Simulation summary

At the optB88-vdW//r²SCAN+rVV10 level, the reaction SiH2(NEt2)2 → C8H21N2Si* + H* (by C-H scission; SiH2(NEt2)2 = bis(diethylamino)silane) at a full inhibitor layer of butanethiol (bound by BuSH → C4H9S* + ½ H2; 6.1 per nm²) on clean (111) surface of copper (in-plane cell area 1.48 nm²) (remark: not checked against measurements; a surface atom is drawn up, over an unknown barrier; from a constrained structure, not a true saddle) shows an ETS relative to the separated reactants of 2.59 eV, an activation barrier relative to the adsorbed state of 3.30 eV and a change in transition-state energy due to the inhibitor (inhibited − uninhibited, most favorable site on each) of 2.75 eV.
At the optB88-vdW//r²SCAN+rVV10 level, the reaction HfCl4 → HfCl3* + Cl* at a full inhibitor layer of 1-hexyne (bound by BuCCH + OH* → C6H9* + H2O; 5.0 per nm²), less one molecule per cell, on amorphous HfO2 with 6.7 OH per nm² (1.19 nm² cell) (remark: not checked against measurements; one patch of a glass that a learned potential made; the top may be a constrained point on the way into the layer) shows an ETS relative to the separated reactants of -0.30 eV and a change in transition-state energy due to the inhibitor (inhibited − uninhibited, most favorable site on each) of 1.70 eV.
According to transition-state theory on optB88-vdW//r²SCAN+rVV10, the reaction [C9H15N2]* + Ru(tmm)(CO)3 → [C9H15N2]Ru(tmm)(CO)2* + CO (Ru(tmm)(CO)3 = tricarbonyl(trimethylenemethane)ruthenium) at a full inhibitor layer of 1,3-diisopropylimidazol-2-ylidene (bound by IiPr → C9H15N2* + ½ H2; 1.7 per nm²), less one molecule per cell, on bare TiN(100) (1.78 nm² cell, gas at 10 Pa) (remark: not checked against measurements; a lower path may exist; an upper limit; from a constrained structure, not a true saddle; other bonds change too; the true top may be higher; with estimated vibrations) has an Arrhenius parameter Ea for the rate constant from the adsorbed state at 250 °C of 3.09 eV, a lg(k/s⁻¹) for the reaction starting from the adsorbed state, 250 °C of -16.7 and a log10 of the reactive uptake coefficient at 250 °C of -23.3.
According to transition-state theory on rev-vdW-DF2//r²SCAN+rVV10, methoxo(methyl)bis(methylcyclopentadienyl)hafnium adsorbed on Ru(0001), with a quarter layer of O in hcp hollows (2×2) (1.01 nm² cell, gas at 10 Pa) (remark: not checked against measurements; crowded by its periodic images) has a log10(θ) at adsorption-desorption equilibrium for the intact molecule, 250 °C, reactions ignored of -5.3.
At the transition-state theory on r²SCAN+rVV10 level, tricarbonyl(trimethylenemethane)ruthenium adsorbed on a full inhibitor layer of benzoic acid (bound by PhCOOH + OH* → C7H5O2* + H2O; 3.4 per nm²) on amorphous SiO2 with 4.1 OH per nm² (1.45 nm² cell) (remark: not checked against measurements; one patch of a glass that a learned potential made; the slab has a lower form; with estimated vibrations) shows a molecular desorption activation energy from the local Arrhenius slope at 250 °C of 0.49 eV, a log10(ν_des / s⁻¹) for desorption of the intact molecule at 250 °C of 17.6, a log10(k_des/s⁻¹) for molecular desorption at 150 °C of 11.7 and a log10(k_des/s⁻¹) for molecular desorption at 250 °C of 12.8.